{"formula": "rhombohedral La3O", "sg": "R-3c", "xc": "MACE-MPA-0 (machine-learned potential)", "ΔEf [eV atom⁻¹]": -1.4}
{"formula": "delta-AlK3F6", "case": "initial space group: Fm-3m", "xc": "DFT-PBEsol", "ΔEf [eV atom⁻¹]": -3.2, "observed": "AlK3F6 (tetragonal, I41/a): formation enthalpy -3326.3 kJ/mol (298 K)"}
{"formula": "monoclinic Zr2Hf2Se7Te", "sg": "Pm", "xc": "PET-OMat-S (machine-learned potential)", "remark": "doubtful: it includes the strain energy of another functional's geometry", "ΔEf [eV atom⁻¹]": -1.3}
{"formula": "monoclinic HfBaAs2O8", "sg": "C2/m", "xc": "DFT (r2SCAN)", "ΔEf [eV atom⁻¹]": -2.5}
{"formula": "tetragonal AgCa4O5", "sg": "I4/m", "xc": "DFT (LDA)", "remark": "doubtful: it includes the strain energy of another functional's geometry", "ΔEf [eV atom⁻¹]": -2.9}
{"formula": "tetragonal MoLaO4", "sg": "I4_1/a", "xc": "BEEF-vdW", "remark": "doubtful: it includes the strain energy of another functional's geometry", "ΔEf [eV atom⁻¹]": -2.7}
{"formula": "HgGeTe", "sg": "Pmn21", "xc": "DFT-PBEsol", "ΔEf [eV atom⁻¹]": 0.0}
{"formula": "Sn7Ge2Si5", "sg": "R3m", "xc": "DFT (LDA)", "remark": "doubtful: it includes the strain energy of another functional's geometry", "ΔEf [eV atom⁻¹]": 0.1}